Compound; Symmetry; Case; Method; Result
perovskite KMgF3; Pm-3m; -; DFT-PBE; formation energy -3.23 eV/atom
zirconium ditelluride (ZrTe2); P-3m1; at 3 GPa; DFT (LDA); "elastic constant C13 32.84 GPa; elastic constant C33 97.72 GPa; elastic constant C44 34.24 GPa; Poisson's ratio (Hill average) 0.248"
Ce2SnS5; Pbam; -; DFT-PBE; magnetic moment 0.19 μB/atom
Tl; Im-3m; -; DFT-PBEsol; "density of states within about 0.2 eV of the Fermi level 0.446 states/eV per atom; mean Fermi velocity 12.88 10⁵ m/s; Drude plasma energy (mean over directions) 8.709 eV; resistivity times mean free path, ρλ (mean over directions) 9.072 10⁻¹⁶ Ω m²"